elementary step CpH* → (Cp)* + H* over Mo(110) | harmonic transition-state theory on RPBE//rev-vdW-DF2 | log10 of the forward rate constant in s⁻¹ (200 °C): 11.3 | log10 of the forward rate constant in s⁻¹ (300 °C): 11.7 | log10 of the forward rate constant in s⁻¹ (400 °C): 11.9 | log10 of the backward rate constant in s⁻¹ (300 °C, per site at unit coverages): 5.0 | log10 of the reaction probability per collision from the gas (300 °C): 0.0